According to PBE+D3(BJ), ZrHfS4 (space group P-3m1) has a lowest Γ-point phonon frequency excluding acoustic modes (imaginary reported as negative) of 29.60 cm-1, a direction-averaged optical dielectric constant of 9.588 and a static refractive index n(0) averaged over directions of 3.096.
At the r²SCAN+SOC level, CuPtNb2 (space group P4/mmm) (remark: doubtful: it includes the strain energy of another functional's geometry) shows an enthalpy of formation of -0.16 eV per atom.